{"compound": "TiVAs", "space_group": "P4/nmm", "method": "PBEsol+DMFT", "largest lasting moment of a d shell in the paramagnet [μB]": 0.141, "largest instantaneous moment of a d shell [μB]": 1.819, "mass enhancement of the quasiparticles": 1.225}
{"compound": "Mg5STeSe3", "space_group": "Cm", "method": "DFT (r2SCAN)", "energy of mixing from Mg5SSe4 and Mg5STe4 in the Imm2 structure [meV/atom]": 8.416}
{"compound": "V2NAs", "space_group": "P63/mmc", "system": "Sn substituting for V, 1 in 16", "method": "hybrid DFT (HSE06)", "substitution energy [eV]": 5.57}
{"compound": "L12 AuCu₃", "system": "Co replacing Au, 1 in 8", "method": "DFT (r2SCAN)", "substitution energy [eV]": 0.70}
{"compound": "YInV2O8", "space_group": "I-4m2", "system": "(100) surface, 3.5 Å film", "method": "DFT (PBEsol)", "surface energy [J/m²]": 0.63}
{"compound": "In2Te", "system": "(110) film, about 12 Å thick, with Tl for the outermost In", "method": "DFT (PBEsol)", "work function [eV]": 4.14}
{"compound": "Co₂NiCu₅", "space_group": "Pmm2, no. 25", "system": "neutral antisite Co on the Cu sublattice (site 4 of 5), 32-atom cell, from the pure elements", "method": "DFT (PBEsol)", "defect formation energy [eV]": 0.46}
{"compound": "Ca₃Pt₂Au", "space_group": "Cmmm, no. 65", "method": "MACE-MPA-0 (machine-learned potential)", "shear modulus (Hill average) [GPa]": 24.90, "Young's modulus (Hill average) [GPa]": 66.13, "Poisson's ratio (Hill average)": 0.328, "longitudinal speed of sound in a polycrystal [km/s]": 3.312, "transverse speed of sound in a polycrystal [km/s]": 1.675, "elastic Debye temperature [K]": 199.3}
{"compound": "Zr₃Ru₄Ga", "space_group": "P4/mmm, no. 123", "system": "neutral antisite Ga on the Zr sublattice (8-fold site), 32-atom cell, from the pure elements", "method": "MS1", "remark": "doubtful: it includes the strain energy of another functional's geometry", "defect formation energy [eV]": 0.63}
{"compound": "V3SnO8", "space_group": "P1", "system": "Sb substituting for V (site 3 of 3), 1 in 9", "method": "DFT (r2SCAN)", "computed widest gap near the Fermi level [eV]": 0.277, "computed gap between filled and empty levels [eV]": 0.277}
{"compound": "CdZn2HgSTe3", "space_group": "Amm2", "method": "DFT (PBEsol)", "density [g/cm³]": 6.228, "mean distance to the nearest neighbour [Å]": 2.552, "lattice constant a [Å]": 4.341, "lattice constant b [Å]": 8.587, "lattice constant c [Å]": 12.28, "mean distance from Hg to its 4 nearest neighbours [Å]": 2.754}
{"compound": "Nb₃IrPt₂", "space_group": "P4/mmm, no. 123", "system": "(110) facet, 7.9 Å film", "method": "HISS", "density of states within about 0.2 eV of the Fermi level [states/eV per atom]": 0.709}
{"compound": "Mn₃Fe₄", "space_group": "I4/mmm, no. 139", "system": "(101) facet, 8.2 Å film", "method": "DFT (r2SCAN)", "remark": "doubtful: the cells may differ in a second way, such as a distortion that only some of them made, so their differences needn't come from the stated change", "work function [eV]": 3.80}
{"compound": "CaB₂C₂", "space_group": "I4/mcm, no. 140", "system": "(100) facet, 10.7 Å film", "method": "HSE12", "computed smallest direct gap [eV]": 2.498}
{"compound": "Co₂PtNi₈", "space_group": "C2/m, no. 12", "system": "(100) facet, 12.3 Å film", "method": "hybrid DFT (HSE06)", "remark": "doubtful: the cells may be in different spin or electronic states, so their differences needn't come from the stated change", "net moment [μB per atom]": 1.06}
{"compound": "cubic perovskite BaMoO₃", "space_group": "Pm-3m, no. 221", "system": "Cr replacing Mo, 1 in 8", "method": "DFT (LDA)", "remark": "doubtful: it includes the strain energy of another functional's geometry", "substitution energy [eV]": 0.70}
{"compound": "Hf4C2AsTe", "space_group": "P-6m2", "system": "B substituting for C, 1 in 8", "method": "DFT (r2SCAN)", "lattice constant a [Å]": 3.485, "lattice constant c [Å]": 12.77, "mean distance from the doped site to its 6 nearest neighbours [Å]": 2.372, "change in volume per atom [%]": 0.829}
{"compound": "Hf₂Zn₂Ga", "space_group": "Cmmm, no. 65", "system": "(110) facet, 4.0 Å film", "method": "HSE12+SOC", "density of states within about 0.2 eV of the Fermi level [states/eV per atom]": 0.256}
{"compound": "Ca6Mg5Al", "space_group": "C2/m", "method": "HISS", "density of states within about 0.4 eV of the Fermi level [states/eV per atom]": 0.547}
{"compound": "Ti₃Mo₃Al₂", "space_group": "R32, no. 155", "system": "(10-10) facet, 8.1 Å film", "method": "DFT (PBEsol)", "density of states within about 0.2 eV of the Fermi level [states/eV per atom]": 1.071}
{"compound": "Sr₂Na₄Se₃S", "space_group": "Cm, no. 8", "method": "DFT (r2SCAN)", "energy of formation [eV per atom]": -1.70}
{"compound": "ScCo2NiC", "space_group": "P4/mmm", "method": "DFT (PBEsol)", "lattice constant a [Å]": 3.752, "lattice constant c [Å]": 3.847}
{"compound": "Ti₂TaCu₆", "space_group": "P6/mmm, no. 191", "method": "hybrid DFT (HSE06)", "computed band gap [eV]": 0.00}
{"compound": "SrCaZn₂Si₂", "space_group": "P-3m1, no. 164", "system": "neutral vacant Si site, 24-atom cell, from the pure elements", "method": "DFT (PBEsol)", "defect formation energy [eV]": 1.99}
{"compound": "PtSnMoS6", "space_group": "P312", "system": "sheet, 3 layers", "method": "rVV10", "remark": "doubtful: the cells may differ in a second way, such as a distortion that only some of them made, so their differences needn't come from the stated change", "ionization potential [eV]": 6.00}
{"compound": "ScNiNO", "space_group": "Pmmm, no. 47", "method": "DFT (PBEsol)", "density of states within about 0.4 eV of the Fermi level [states/eV per atom]": 0.329, "largest spin moment on one atom [μB]": 1.151}
{"compound": "Hf₆InN", "space_group": "R-3, no. 148", "system": "(11-20) facet, 4.2 Å film", "method": "optB88-vdW", "remark": "doubtful: it includes the strain energy of another functional's geometry", "surface energy [J/m²]": 2.02}
{"compound": "ScAg2Zn", "space_group": "P4mm", "system": "(110) surface, 4.7 Å film", "method": "hybrid DFT (HSE06)", "computed band gap [eV]": 0.00}
{"compound": "SnGeTe2", "space_group": "Pmc21", "method": "MGGAC", "computed band gap [eV]": 0.62}
{"compound": "Ti₅AlSb₂", "space_group": "I4/mcm, no. 140", "system": "(101) facet, 6.9 Å film", "method": "DFT (r2SCAN)", "density of states within about 0.2 eV of the Fermi level [states/eV per atom]": 1.146}
{"compound": "LiSnBr₃", "space_group": "R3c, no. 161", "method": "PET-OMAD-S (machine-learned potential)", "volume [Å³ per atom]": 28.3}
{"compound": "Ti2Ta2N3", "space_group": "Fmmm", "method": "PET-OMat-S (machine-learned potential)", "volume [Å³ per atom]": 11.4}